Calculated properties

cubic RbCdF3 in Pm-3m
functional: SCAN
theoretical largest Eg near the Fermi energy: 3.788 eV
theoretical E_LUMO − E_HOMO: 3.788 eV

InGaAl₂N₄ in P4̄2c, Mg at the In position, 1-in-4 replacement
functional: r2SCAN+rVV10
theoretical largest Eg near the Fermi energy: 2.561 eV
theoretical E_LUMO − E_HOMO: 0.000 eV